Calculations on CuO (space group P4₂/mmc) (biaxial ε∥ = +3%, (100) plane) with DFT-PBEsol yield a unit-cell edge length c of 5.279 Å, a ρ of 5.935 g cm⁻³, an average nearest-neighbor distance ⟨dNN⟩ of 1.953 Å, a distance from oxygen to the closest atom in its first coordination shell of 1.942 Å, a distance from oxygen to the furthest atom in its first coordination sphere of 1.984 Å and a perpendicular strain ε⊥ along the (100) normal of -3.011 %. In experiments on unstrained CuO (monoclinic, C2/c), the density is 6.45 g/cm³ (293 K).
With SevenNet-l3i5 (machine-learned potential), we obtain for ordered CsCl₀.₅Br₀.₅ (space group Fm-3m) a polycrystalline longitudinal elastic wave velocity vl of 2.340 km/s, a polycrystalline shear wave velocity of 1.216 km/s and an elastic Debye temperature θD of 118.4 K.